Computed values

With DFT-r2SCAN, we obtain for Ca₃Au₉Zn₂ (Immm, no. 71) a d_NN(Au–Zn) of 2.66 Å, a shortest Au–Au bond length of 2.70 Å and a d_NN(Ca–Au) of 3.12 Å. With r²SCAN+rVV10, we obtain for CsBaTaS₄ (P2₁/m, no. 11) a d_NN(Ta–S) of 2.26 Å, a d_NN(Ba–S) of 3.17 Å and a d_NN(Cs–S) of 3.58 Å. Calculations on Zr₂InSb₃ (P4̄m2, no. 115) with DFT-r2SCAN yield a d_NN(In–Sb) of 2.86 Å and a d_NN(Zr–Sb) of 3.02 Å. With DFT-r2SCAN, we obtain for NiRhPt₂ (Cmmm, no. 65) a d_NN(Ni–Rh) of 2.70 Å and a shortest Pt–Pt bond length of 2.70 Å. With DFT-r2SCAN, we obtain for MgIrSb (Pnma, no. 62) a d_NN(Ir–Sb) of 2.61 Å and a d_NN(Mg–Ir) of 2.92 Å. Calculations on Y₂Ir₄GaSi₃ (P4̄m2, no. 115) with DFT-r2SCAN yield a d_NN(Ir–Si) of 2.34 Å, a d_NN(Ir–Ga) of 2.46 Å and a d_NN(Y–Ir) of 3.12 Å. With r²SCAN+rVV10, we obtain for HgBiAs (R3m, no. 160) a d_NN(Bi–As) of 2.79 Å and a d_NN(Hg–As) of 3.18 Å. Calculations on Cu₅Mg₄Te₃O₁₈ (C2/c, no. 15) with r²SCAN+U yield a d_NN(Te–O) of 1.90 Å, a d_NN(Cu–O) of 1.92 Å and a d_NN(Mg–O) of 1.94 Å. With DFT-r2SCAN, we obtain for Pd₃Pt (P6̄m2, no. 187) a shortest Pd–Pd bond length of 2.76 Å and a shortest Pt–Pt bond length of 2.76 Å. Calculations on Co₂MnTe₆ (C2/m, no. 12) with r²SCAN+rVV10 yield a d_NN(Co–Te) of 2.54 Å and a d_NN(Mn–Te) of 2.66 Å. Calculations on ScNbSb (Pnma, no. 62) with DFT-r2SCAN yield a shortest Nb–Nb bond length of 2.80 Å, a d_NN(Nb–Sb) of 2.80 Å and a d_NN(Sc–Sb) of 2.94 Å. With DFT-r2SCAN, we obtain for MnFe₂Co₃ (P4/mmm, no. 123) a d_NN(Fe–Co) of 2.42 Å and a d_NN(Mn–Co) of 2.51 Å. With DFT-r2SCAN, we obtain for Pd₂O₃ (palladium(III) oxide) (Cmmm, no. 65) a d_NN(Pd–O) of 1.95 Å. Calculations on AgZn₂Ga (Imm2, no. 44) with DFT-r2SCAN yield a d_NN(Zn–Ga) of 2.72 Å and a d_NN(Ag–Zn) of 2.74 Å. Calculations on Ba₂SiSe₂S₂ (P2₁/m, no. 11) with r²SCAN+rVV10 yield a d_NN(Si–S) of 2.12 Å, a d_NN(Si–Se) of 2.26 Å and a d_NN(Ba–S) of 3.07 Å. With DFT-r2SCAN, we obtain for BaPbO2 (P21/c) a d_NN(Pb–O) of 2.22 Å and a d_NN(Ba–O) of 2.71 Å. With DFT-r2SCAN, we obtain for HoHg2 (P6/mmm) a shortest Hg–Hg bond length of 2.80 Å and a d_NN(Ho–Hg) of 3.29 Å. With DFT-r2SCAN, we obtain for Ba₂Mg₃InGe₄ (P4̄m2, no. 115) a d_NN(Mg–Ge) of 2.72 Å, a d_NN(In–Ge) of 2.83 Å and a d_NN(Ba–Ge) of 3.56 Å. Calculations on CaCl2 (Pbca) with DFT-r2SCAN yield a d_NN(Ca–Cl) of 2.74 Å. Calculations on Pt2ZrO6 (P-31m) with DFT-r2SCAN yield a d_NN(Pt–O) of 2.01 Å and a d_NN(Zr–O) of 2.12 Å. Calculations on TlSbB2O6 (Cc) with DFT-r2SCAN yield a d_NN(B–O) of 1.35 Å, a d_NN(Sb–O) of 1.95 Å and a d_NN(Tl–O) of 2.74 Å. Calculations on Ti2FeCoSb2 (P-4m2) with DFT-r2SCAN yield a d_NN(Ti–Co) of 2.54 Å and a d_NN(Fe–Sb) of 2.56 Å. With DFT-r2SCAN, we obtain for Li₂ZnGeF₆ (R3, no. 146) a d_NN(Li–F) of 1.87 Å, a d_NN(Zn–F) of 2.05 Å and a d_NN(Ge–F) of 2.16 Å. With DFT-r2SCAN, we obtain for Ti₄CoGa (P4/mcc, no. 124) a d_NN(Ti–Co) of 2.51 Å and a shortest Ga–Ga bond length of 2.55 Å.